Within hybrid DFT (HSE06), La4Si3 (I-43d) is found to have a ΔEf of -0.8 eV/atom.
Within HSE06, on the structure from r2SCAN, ferroelectric LiNbO3 (R3c) is found to have a HSE06 electronic dielectric constant of 4.57. In the lab, LiNbO3 (R3c) shows an electronic permittivity of 4.5 (single crystal, at 1060 nm, square of refractive index at 1.06 um).